| formula | space group | system | method | remark | result |
|---|---|---|---|---|---|
| lone Co adatom on bare wurtzite ZnO(10-10) | - | - | transition-state theory on HSE06//r²SCAN+rVV10 with r²SCAN+rVV10's prefactor | the same calculation in r2SCAN+rVV10 missed its lab check on barriers; functionals disagree on its spin | per-path rate constant for hopping in the direction with the second-lowest barrier at 25 °C 1.3e-10 s⁻¹; per-path rate constant for hopping in the direction with the second-lowest barrier at 100 °C 4.5e-06 s⁻¹; per-path rate constant for hopping in the direction with the second-lowest barrier at 250 °C 0.65 s⁻¹; per-path rate constant for hopping in the direction with the second-lowest barrier at 400 °C 480 s⁻¹ |
| amorphous In-Zn mixed oxide with a molar In-to-Zn ratio of 2:1 | - | In atom (bonded to 6 O; 3.67 Å from the defect) at an O vacancy (charge +2; the missing O was bonded to 2 In and 2 Zn; nearest metals Zn at 2.1 Å, In at 2.4 Å, Zn at 2.5 Å, In at 2.7 Å and In at 3.2 Å) | r²SCAN | not checked against measurements; a learned potential made the glass; without the cell's charged background, about 0.2 eV higher per unit of positive charge; with the core hole its sign may differ | In 1s binding energy shift in the initial-state approximation, relative to the In mean in the pristine film -0.28 eV; initial-state In 1s core-level binding energy shift relative to the same atom in the defect-free structure 0.07 eV |
| an α-In2Se3-type monolayer of AlGaSeTe2 (Te-Al-Se-Ga-Te from the bottom) | - | the polar form is the one with its fourfold metal below, lowest form kept from a search in a 2×2 cell, on the polar form's lattice, space group Cm | r²SCAN+rVV10 | not checked against measurements; the polar form is unstable; only roughly relaxed, and may have returned to the polar or another known form | absolute electrostatic potential step across it 0.66 V; thickness d (outermost atomic plane to outermost atomic plane) 6.90 angstrom |
| a single Fe adatom at an A step (with a square microfacet) of Ag(111) | - | - | transition-state theory on r²SCAN+rVV10 | this method missed its lab check on barriers | ledge-diffusion hop rate per path along the step bottom at 25 °C 4.1e+06 s⁻¹; ledge-diffusion hop rate per path along the step bottom at 100 °C 6.3e+07 s⁻¹; ledge-diffusion hop rate per path along the step bottom at 250 °C 1.4e+09 s⁻¹; ledge-diffusion hop rate per path along the step bottom at 400 °C 8.2e+09 s⁻¹ |
| Si (Fd-3m) with Mn on 1.56% of the Si sites (7.7×10²⁰ cm⁻³) | - | periodic array of neutral dopants, at the undoped r2SCAN lattice, site symmetry -43m, no spin-orbit coupling | r²SCAN | not checked against measurements; the valence band edge is ill-defined | theoretical mean position of the lowest impurity band in the majority spin channel within the gap above E_VBM 0.17 eV; theoretical minimum energy of the lowest spin-majority impurity band in the band gap, measured from the valence band maximum 0.01 eV; theoretical maximum energy of the lowest majority-spin defect band in the gap above the valence band edge 0.73 eV; occupancy of the lowest majority-spin impurity band in the band gap 89 %; PDOS weight on Mn of the lowest majority-spin in-gap impurity state 32 %; weight on atoms neighboring Mn of the lowest majority-spin impurity band in the band gap 27 % |
| hydroxylated bixbyite Y2O3(111), with 3.1 bridging OH per nm² | - | surface Y atom (bonded to 5 O, and to Cl of the adsorbate; 1.5 Å below the adsorbate-free surface's top heavy atom; one of 3 alike) beside reacted SiMe3Cl (split into C3H9Si (on O) and Cl (on Y)), coverage 0.52 per nm² | r²SCAN ΔSCF on r²SCAN+rVV10 geometries | its lab check passed, but had no case like this; its calibration, in a metal, may not carry over; other products may be lower; less sure for a transition metal in a compound | BE(Y 3d5/2) relative to E_vac of the surface prior to adsorption (single-line experimental calibration) 160.41 eV |
| amorphous 2:1:3 indium-gallium-zinc oxide | - | O atom (bonded to 1 In, 1 Ga and 1 Zn; 2.88 Å from the defect) at interstitial H (charge -1; as H on metal; nearest metals Ga at 1.6 Å, In at 1.9 Å, Zn at 2.7 Å, Zn at 3.0 Å and Ga at 3.2 Å) | r²SCAN | not checked against measurements; a learned potential made the glass; usually not the lowest form at this charge; without the cell's charged background, about 0.2 eV higher per unit of positive charge; with the core hole its sign may differ | O 1s binding energy shift in the initial-state approximation, relative to the O mean in the pristine film -0.10 eV; initial-state O 1s core-level binding energy shift relative to the same atom in the defect-free structure -0.16 eV |
| luzonite-type Ga3AlAs4 | - | Nb dopant on a Ga site (Nb_Ga), atomically ordered alloy | r²SCAN | - | distance between Nb and its nearest neighbor As in the +2 charge state 2.50 angstrom; displacement of Nb from the lattice site in charge state +2 0.03 angstrom; distance between Nb and its nearest neighbor As in the +1 charge state 2.53 angstrom; displacement of Nb from the lattice site in charge state +1 0.02 angstrom; distance between Nb and its nearest neighbor As in the 0 charge state 2.56 angstrom; displacement of Nb from the lattice site in charge state 0 0.01 angstrom |
| amorphous Ga-Zn mixed oxide with a molar Ga-to-Zn ratio of 1:2 | - | Zn atom (bonded to 5 O; 2.94 Å from the defect) at an O vacancy holding two H (charge +2; as one H on metal and a hydroxyl; the missing O was bonded to 4 Zn; nearest metals Zn at 1.8 Å, Zn at 1.9 Å, Zn at 2.1 Å, Zn at 2.4 Å and Zn at 3.4 Å) | r²SCAN | such values missed their lab check; a learned potential made the glass | ⁶⁷Zn C_Q 13.1 MHz; ηQ 0.46 |
| monoclinic Ga2O3 | - | Li-Ti pair (Li_Ga–Ti_Ga), charge +2, spin 3/2, on the Ga site with 4 O at a mean 1.84 Å and the Ga site with 6 O at a mean 2.00 Å, about Cs symmetry, nucleus: Ga with 6 O at 1.93 to 2.06 Å, 4.4 Å from the atom with the most spin, mean of 2 alike | r²SCAN on HSE06 geometries | the ground state is unsure; the sign means little, as η is near 1 | e²qQ/h for ⁶⁹Ga 10.3 MHz |
| CoSi | #198 | B20 structure, shear on the (001) plane in the [010] direction, all other stress components relaxed to zero | r²SCAN | - | lowest Christoffel eigenvalue ρv² over all propagation directions at 15.8% shear strain 26.2 GPa |
| C2H4 on the fully Si–Cl terminated Si(111) surface | - | 0.87 intact molecules per nm² | r²SCAN+rVV10 | - | Bader charge on the adsorbate (net, positive for electron loss) 0.00 e; E_vac(after adsorption) − E_vac(before adsorption) -0.01 eV |
| reaction Ru(C2H5)Cp(CO)2* → RuCp(CO)2* + C2H5* on Ru(10-15) precovered with 8.9 CO per nm² | - | A = 1.69 nm² | optB88-vdW//rev-vdW-DF2 | the same calculation in rev-vdW-DF2 missed its lab check on clean surfaces' barriers; the barrier may be far too high, as the path may not begin at the reactant's lowest pose | ETS − EIS, with the adsorbed reactant as initial state 0.87 eV |
| hydroxylated monoclinic HfO2(001) slab carrying 7.6 bridging OH groups per square nanometer | - | band of the Hf-O stretch of OH bonded to three Hf (the lower in wavenumber of 2 such; one mode per cell) at the reacting site before the step O-H* + O-HfCl3* → (O)2HfCl2* + HCl (earlier: HfCl4 binds at O-H and loses Cl as HCl; one surface proton had also moved), simulation cell of 1.1 nm² | rev-vdW-DF2 | - | bond length averaged over the stretching bonds 2.234 angstrom |
| bilayer of GaSe-type Ga2SSe (S-Ga-Ga-Se from the bottom) on SnS2 sliding from AbC AccA to AbC BaaB stacking | - | stacking sequence read from the bottom up, capital letters denote anions, lattice-matched by strain | r²SCAN+rVV10 | not checked against measurements | interlayer binding energy (in AbC AccA stacking) 15.23 meV/Å²; activation energy for interlayer sliding from AbC AccA stacking 15.92 meV per unit cell; area-normalized sliding barrier for sliding away from AbC AccA stacking 1.373 meV Å⁻²; per-cell sliding energy barrier out of AbC BaaB stacking 13.59 meV per unit cell |
| deposition of solid Mo by Mo(C6H6)2(g) + 3 N2H4(g) → Mo(s) + C6H6(g) + 6 HCN(g) + 6 H2(g) | - | - | RPBE//rev-vdW-DF2 | this method missed its lab check, putting depositions too far uphill | electronic energy of reaction 4.34 eV; Gibbs reaction energy at 200 °C, all gases at 1 bar each -3.62 eV; Gibbs reaction energy at 300 °C, all gases at 1 bar each -4.92 eV; Gibbs reaction energy at 400 °C, all gases at 1 bar each -6.24 eV |
| N on O's site near the interface of amorphous SiO2 on amorphous InGaZnO4 | - | 0.3 Å into the amorphous SiO2 from interface 1, at a site bonded to 1 In + 1 Si + 1 Zn, Fermi level at the VBM of amorphous InGaZnO4, against N2 molecules and O2 molecules | HSE06 | one site in one model; includes a wider rearrangement of the stack; not converged with the cell's size; not checked against measurements | defect formation energy in charge state +3 -0.55 eV; defect formation energy in charge state +2 1.46 eV; defect formation energy in charge state -1 6.98 eV |
| HfZrO4 | Pc | Sr on Hf's site next to Sr on Hf's site, polar orthorhombic phase, Hf and Zr in alternate (001) planes, charge -1, spin 1/2, about C1 symmetry, nucleus: Zr with 7 O at 2.02 to 2.29 Å, 3.99 Å from the atom with the most spin | HSE06 | this charge is never the stable one | atomic f spin population ρf (PAW sphere) 0.001 electrons |
| monoclinic ZrO2 | #14 | Cl-La pair (Cl_O–La_Zr), charge +1, spin 1/2, on the O site with 3 Zr at a mean 2.09 Å, about C1 symmetry, nucleus: Zr with 6 O at 2.04 to 2.23 Å and 1 Cl at 2.60 Å, 4.94 Å from the atom with the most spin | HSE06 | this charge is never the stable one; the isotropic part lacks core polarization | Zr-91 spin-dipolar hyperfine constant A_dip (A∥ = A_iso + 2A_dip) -3.44 MHz |
| cubic ZnS | - | Cr dopant on a Zn site (Cr_Zn) | r²SCAN | - | local magnetic moment on the Cr atom in charge state 0, within its PAW sphere 3.30 μB; local magnetic moment on the Cr atom in charge state -1, within its PAW sphere 3.66 μB |
| amorphous In-Ga mixed oxide with a molar In-to-Ga ratio of 1:1 | - | Ga atom (bonded to 5 O; to 4 O without the defect; 3.14 Å from the defect) at interstitial H (charge -1; as a hydroxyl; nearest metals In at 2.4 Å, Ga at 2.6 Å, In at 2.8 Å, Ga at 3.1 Å and Ga at 3.3 Å) | LAK on r²SCAN geometries | such values missed their lab check; a learned potential made the glass; metals trap two of the electrons, and in HSE06 such forms are almost never as stable as charge +1 | ⁷¹Ga quadrupolar coupling constant C_Q 20.6 MHz |
| GaAs | - | As-Be pair (As_Ga–Be_Ga), global-minimum configuration found for each charge state | r²SCAN | - | (0/-1) charge transition level above the VBM 0.80 eV; shift per unit pressure of the (0/-1) defect level measured from the valence band edge, ET − EV 21 meV/GPa; pressure derivative of the (0/-1) level depth below the conduction-band minimum 89 meV/GPa |
| t-HfO2 (space group P42/nmc) with 1.56% of the anion sites occupied by S | - | no external stress, supercell composition Hf32O63S | r²SCAN+rVV10 | this method missed its lab check; the tetragonal cell is distorted, and is tetragonal only on average | energy referenced to the polar Pca21 structure 80.0 meV per formula unit |
| amorphous In-Ga mixed oxide with a molar In-to-Ga ratio of 1:5 | - | O atom (neighbours Ga at 1.86 Å (which has 5 O), Ga at 1.87 Å (4 O), In at 2.22 Å (6 O)), undefected host, quenched structure no. 6, broadening width 1 eV, energies corrected to reproduce the experimental peak in ZnO | LAK with a full core hole on r²SCAN geometries | such values missed their lab check; a learned potential made the glass | O K-edge XANES onset energy at σ = 0.25 Mb 532.71 eV; centroid energy of the O K-edge absorption spectrum between 528 and 548 eV 538.66 eV; oxygen K-edge absorption peak energy (1st of 3 peaks) 534.5 eV; absorption peak position E_peak at the O K edge (peak 2 of 3) 537.8 eV; energy position of peak 3 of 3 in the O K-edge absorption spectrum 545.3 eV |
| tetragonal SrTiO3 | I4/mcm | Co on Ti's site, charge -2, spin 3/2, about Ci symmetry, nucleus: Ti with 6 O at 1.82 to 2.05 Å, 3.85 Å from the atom with the most spin, mean of 2 alike | DD-PBE0 on HSE06 geometries | some of the distortion may be the host's own | Voronoi spin population of the atom 0.011 electrons |
| AlN | - | S-S pair (S_N–S_N), charge -1, spin 1/2, about Cs symmetry, nucleus: S with 4 Al at 2.21 to 2.37 Å, part of the defect, 3.35 Å from the atom with the most spin | DD-PBE0 on HSE06 geometries | - | ³³S NQCC 3.08 MHz; Voronoi spin population of the atom 0.000 electrons |
| NiAl | Pm-3m | in tension along [210], other stresses relaxed | PBEsol | not checked against measurements; in r2SCAN an instability sets in before the peak | critical engineering strain εc at peak tensile stress 40 % |
| ZrF4(100) in the β phase | - | ligand transfer F* + HCOOH → HCOO* + HF, which hands HCOO to a top Zr atom (originally bonded to 6 F), cell area 1.54 nm² | HSE06-D3(BJ)//r²SCAN+rVV10 | r2SCAN+rVV10 missed its lab check on barriers; the product has a lower form; the saddle may be that of another motion | Ea,overall (largest rise from any state to a later one, incl. desorption) 1.93 eV |
| otherwise unpassivated Ge(001)-(2×1) | - | reaction Ga(C2H5)2* → GaC2H5* + H* + C2H4(g) (β-hydride elimination; the group's β H atom goes to a surface Ge atom that is three or more bonds from its site) at the two atoms of one dimer (Ge-Ga(C2H5)2 and Ge-H), surface supercell of 2.56 nm² | transition-state theory on RPBE//r²SCAN+rVV10 | not checked against measurements; the surface rearranged as it relaxed | log10 k (k in s⁻¹) at 300 °C 4.6; log10 k (k in s⁻¹) at 400 °C 5.8; log10 k (k in s⁻¹) at 500 °C 6.7 |
| first transition state in the aqueous cleavage of the Si-H bond of Si(SiH3)(OH)2-H (a cluster model of silicon) by water (helped by NH3) | - | 3 further explicit waters, etchant at 1 mol/L, associative path; at this point: Si-O forms and H transfer | ωB97M-V/SMD//B3LYP-D4 | - | Wiberg bond order (WBO) of the silicon–hydrogen bond to the leaving group 0.86; partial charge on the central Si from IAO population analysis 1.21 e; partial charge on the leaving hydrogen from intrinsic atomic orbital analysis -0.21 e; forming-bond Si–O Wiberg index 0.34 |
| the reactant complex of the gas-phase abstraction Ru(C2H5)Cp(CO)2 + F → Ru(CH3CH)Cp(CO)2 + HF | - | doublet | ωB97X-D3(BJ) | - | carbon–hydrogen distance for the bond that the reaction cleaves 1.10 angstrom; carbon-hydrogen bond order from Mayer analysis for the bond that the reaction breaks 0.91; F–H distance (bond formed in the reaction) 2.23 angstrom; F-H Mayer bond order (bond formed by the reaction) 0.00 |
| amorphous In-Ga-Zn oxide (In:Ga:Zn = 2:3:1) | - | O atom (bonded to 2 In, 1 Ga and 1 Zn at 1.88 to 2.23 Å), defect-free, quenched sample 5 | r²SCAN | such values missed their lab check; a learned potential made the glass | C_Q (e²qQ/h) of ¹⁷O 4.54 MHz; ηQ 0.53 |